formula, system, theory, N↑ − N↓ summed over all Al atoms [electrons], N↑ − N↓ summed over all O atoms [electrons], N↑ − N↓ summed over all Y atoms [electrons]
alpha-Al2O3, "Y–O defect pair (Y_Al–O_i), charge +2, spin 1, about C1 symmetry", HSE06, -0.01, 2.01, 0.00